DFT results

Formula	Space group	Theory	Energy of mixing ΔE_mix (reference states: In6Ga2Te7S and In6Al2Te7S, both in space group Amm2) [meV atom⁻¹]
In6AlGaTe7S	Cm	GGA-PBEsol	-1.945